First-principles data

Ni5SiAs (P4/mmm) by MACE-MPA-0 (machine-learned potential) -> heat of formation -0.35 eV/atom
Sn5PbS2Se4 (C2/m) by GGA-PBEsol -> theoretical energy band gap 0.00 eV
ordered MnS0.25Te0.75 (R3m) by AM05 (remark: not the ground state) -> theoretical energy band gap 0.00 eV
CsCl3 (R-3m), on the lattice of CsBr3 by GGA-PBEsol (remark: without LO-TO splitting) -> highest Γ-point phonon frequency 261 1/cm
Mg2Hg2Se3Te (P3m1), -1% biaxial strain in the (0001) plane by HSE -> theoretical smallest direct gap 0.842 eV, strain energy E_s 1.508 meV atom⁻¹, direction-averaged in-plane stress σ_ip (positive for tension) -0.823 GPa
CsLiCdSe2 (I-4m2) by WC -> atomic volume 27.7 Å³ per atom
Zr2Ru3PtSi3 (Amm2) by MS-PBEl -> density of states within about 0.2 eV of the Fermi energy 0.573 states/eV per atom
V6Pd2CuAu (Amm2), -3% uniaxial strain along [001] by r²SCAN -> density of states within about 0.2 eV of the Fermi energy 0.803 states/eV per atom, strain energy E_s 3.321 meV atom⁻¹, uniaxial stress σ (positive in tension) -2.890 GPa
YNiAuZn (R3m), on the lattice of YNiCuZn by SevenNet-l3i5 (machine-learned potential) (remark: without LO-TO splitting) -> highest Γ-point phonon frequency 232 1/cm
LaTaSi (P4/nmm) by mBEEF -> heat of formation -0.49 eV/atom
CuHg2GaS4 (I-4) by GGA-PBEsol -> elastic tensor component C44 33.99 GPa, Poisson's ratio (Hill) 0.349, speed of sound (longitudinal, polycrystalline) 4.037 km/s, isotropic aggregate V_S 1.943 km/s, Debye characteristic temperature from elastic data 233.6 K
TaRu3Ge2 (P4/mmm), +0.8% uniaxial strain along [001] by r²SCAN -> lowest optical-branch frequency at the BZ center (negative for an imaginary mode) 79.37 1/cm